Calculated properties

Within HSEsol, copper titanate [No. 2] is found to have a static k value of 20.8.

Within r²SCAN, BeB4S7 [C2] is found to have a mean atomic volume of 14.1 Å³ per atom.

Within strained cells' levels (r2SCAN, without spin-orbit coupling), Tl₄Si₂Te₅Se [No. 2] is found to have a deformation potential Ξ of the conduction band of 0.6 eV.

Within Boltzmann equation in PET-MAD, on a structure that the potential relaxed and DFT didn't, YScTe₂Se₂ [No. 2] (temperature: 300) is found to have a wave-like tunneling fraction of κ_L at room temperature from the Boltzmann transport equation with a machine learning potential of 18.09 %, a fraction of the scattering of heat-carrying phonons arising from four-phonon (4ph) processes at room temperature in a Boltzmann transport calculation with a machine learning interatomic potential (MLIP) of 9.9 %, a MFP below which phonons contribute 50% of κ_lat at room temperature (ML potential, BTE) of 9.5 nm, a κ_L along a at room temperature (MLIP, BTE) of 0.95 W/mK, a phononic thermal conductivity κ_ph parallel to the crystallographic b axis at room temperature from the BTE with a machine learning potential (MLP) of 0.97 W/mK and a MLIP-based BTE lattice thermal conductivity along c at room temperature of 0.93 W/mK.

intermetallic Pt₇Cu(331) [No. 225] was studied in r²SCAN, where its surface formation energy equals 1.99 J/m2.

Within r²SCAN, LiVO3 [P21] is found to have a largest squared coupling factor of the longitudinal thickness mode of 3.1 %, a maximum longitudinal piezoelectric coefficient d_33 of 7.4 pC/N, a piezoelectric coefficient e_33 along the direction of its maximum of 0.29 C/m², a highest e31,f of a substrate-clamped film of 0.21 C/m², a largest g_33 over all crystal orientations of 122.2 mV m/N and a maximum energy harvesting figure of merit e31,f²/ε of 0.9 GPa.

The (001) surface plane of Cs₂Cu₂In₂Te₅ (cesium copper indium telluride) [No. 82] was studied in r2SCAN+rVV10, where its surface formation energy equals 0.29 J/m2.

The (113) surface of Cr2BeSiB2 [Amm2] (no spin) was studied in r²SCAN, where its surface formation energy equals 2.86 J/m2.

rhodium vanadate [No. 63] (temperature: 300, grain: 50, mass of: Rh, mass: 204.0) was studied in Boltzmann equation in r2SCAN+U, with Rh's mass set to 204, where its r2SCAN+U mean phonon thermal conductivity κ_ph from the Boltzmann transport equation for 50 nm grains at room temperature with the mass of one atomic species altered equals 9.88 W/mK.

Tl₂BiInS₄ (thallium bismuth indium sulfide) [No. 166] was studied in HSE, where its theoretical band gap E_g equals 0.96 eV.

Within HSE, ordered InSb₀.₅P₀.₅ [No. 122] is found to have a theoretical band gap E_g of 0.70 eV.

Ga₆TeSe₄S₄ [No. 59] was studied in DD-RSH-CAM with spin-orbit coupling, where its theoretical band gap E_g equals 1.89 eV.

Within r2SCAN with spin-orbit coupling, Pb3BiAuS5 [Cm] is found to have a valence-band-edge spin splitting calculated with r²SCAN of 23 meV, a r²SCAN linear spin-splitting constant α_VBM of 0.53 eV Å, a r2SCAN Rashba fraction of the VBM spin texture of 87 %, a r2SCAN share of the spin texture along one axis near the VBM of 74 % and a r2SCAN overall share of valence-band-edge spins along a single axis of 73 %.

Within r²SCAN, intermetallic Ca₈Pd [No. 225] is found to have a rigidity modulus of 10 GPa and a Young's modulus of elasticity of 25 GPa.

Pb4HfTi3O12 [I4mm] was studied in HSE, where its theoretical band gap E_g equals 3.43 eV.

Within r2SCAN, quasi-harmonic to first order, Lu₂MoO₆ (lutetium molybdenum oxide) [No. 13] is found to have a direction-averaged linear expansion coefficient α_L(300 K) computed with the r2SCAN functional of 7.7 ×10⁻⁶ K⁻¹, a mean α_L (r²SCAN, 300–1000 K) of 8.9 ×10⁻⁶ K⁻¹, a thermodynamic Gruneisen parameter γ_th at room temperature from the r2SCAN meta-GGA of 1.47 and a constant-volume thermal pressure coefficient at room temperature from the r2SCAN functional of 3.89 MPa/K.